Calculated properties

Calculations on a substitutional arsenic impurity at the silicon site in ThSi2-type Si$_2$Y (I4$_1$/amd) (1/20 substitution) with GGA-PBEsol yield an electronic DOS in a window of about ±0.4 eV centered on the Fermi energy of 0.411 states/eV per atom.
With GGA-PBEsol, we obtain for the (110) surface of wurtzite-derived Mg2SbN3 (Cmc21) (15.4 Å film) a CBM depth below vacuum of 4.30 eV.
With HSE, we obtain for the niobium nickel palladium sulfide Nb$_4$NiPdS$_8$ (P$\bar{1}$) (remark: doubtful: it includes the strain energy of another functional's geometry) an energy relative to the composition-weighted average of Nb$_2$PdS$_4$ and Nb$_2$NiS$_4$ in their C2/m forms of 6.926 meV/atom.
With HSE, we obtain for La2Ir2Pt4Zn (C2/m) (remark: doubtful: it includes the strain energy of another functional's geometry) an E$_{form}$ of -0.74 eV atom⁻¹.
With r²SCAN, we obtain for MnCo$_2$Al$_4$ intermetallic (R$\bar{3}$m) an electronic DOS in a window of about ±0.4 eV centered on the Fermi energy of 0.405 states/eV per atom and a largest local magnetic moment (spin contribution) of 3.260 μB.
With PBEsol+DMFT, we obtain for the (100) surface plane of HfNbAg intermetallic (P4/nmm) (t$_{film}$ = 5.1 Å) a largest persistent d-electron local moment in the paramagnet of 0.164 μB, an instantaneous d-shell moment (maximum over sites) of 1.801 μB and a quasiparticle mass renormalization of 1.049.
With HSE, we obtain for Ta$_2$Pd$_4$Au$_3$ intermetallic (C2/m) (remark: doubtful: it includes the strain energy of another functional's geometry) an E$_{form}$ of -0.41 eV atom⁻¹.
Calculations on ordered Hf$_{0.25}$Ti$_{0.75}$TaCr (P2/m) with GGA-PBEsol yield a calculated electronic band gap of 0.00 eV.
With OFR2, we obtain for TaW4Mo (P-3m1) an electronic DOS in a window of about ±0.4 eV centered on the Fermi energy of 0.434 states/eV per atom.
With HSE, we obtain for a substitutional tin impurity at the palladium site in PdAl$_2$ intermetallic (Fm$\bar{3}$m) (1/16 substitution) (remark: doubtful) an electronic DOS in a window of about ±0.4 eV centered on the Fermi energy of 0.289 states/eV per atom.
Calculations on a sheet of LaPtI with r2SCAN+D3(BJ) yield a CBM depth below vacuum of 3.94 eV.
With LDA, we obtain for an ultrathin sheet of lanthanum lead iodide La$_2$PbI$_2$ (R$\bar{3}$m) (1 ML) an E$_{form}$ of -1.30 eV atom⁻¹.